DFT results

## monoclinic Sc4TiTaC5 [Cm, monoclinic], start: r²SCAN
G0W0@r2SCAN results
G0W0 quasiparticle weight at the Fermi level (r2SCAN starting point): 0.70
band narrowing at EF from r2SCAN to G0W0: -7 %
G0W0 occupied bandwidth (r2SCAN starting point): 4.91 eV